First-principles data

Crystal; Symmetry; Functional; Result
(110) orthorhombic CdDyCsSe3 surface; Cmcm; r2SCAN+rVV10; surface energy γ 0.5 J/m2
hexagonal V3Sr5O13; P63/m; HSE; "calculated smallest valence-to-conduction band separation at the same k-point 3.48 eV; bandgap calculated with spin–orbit coupling (SOC) 3.46 eV"
RbAg3Te2; C2/m; HSE06+D3; calculated energy gap 1.0 eV
(021) monoclinic Nb4La6Sr5O24 surface; C2/c; r²SCAN; surface energy γ 1.0 J/m2